compound, system, theory, remark, seg. energy w.r.t. mid-slab (favorable if negative) [eV per Gd]
free-standing (111) slab of polar orthorhombic (Pca21) ZrO2 with 6 cation layers, "polar axis c, 1 OH⁻ on the positive face and 1 H⁺ on the negative face, with 2 Gd for Zr and 1 O vacancy per 46 Å² cell, dopants in the outermost cation layer at the negative face", r2SCAN+rVV10, this method missed its lab check; includes a lasting rearrangement of the host; the doped film is only metastable with the dopants in the middle, -0.667